Simulation summary

decomposition of adsorbed Al(Me-amd)Cl₂ into adsorbed Al(Me-amd)Cl and one chlorine adatom on the Al/Sc-terminated (111) surface of Al₃Sc, Me-amd: N,N'-dimethylacetamidinate
functional: rev-vdW-DF2
remark: this method missed its lab check; an earlier saddle may be higher; the top lies below the separated reactants or products
energy of the transition state relative to the gas-phase reactant: -1.54 eV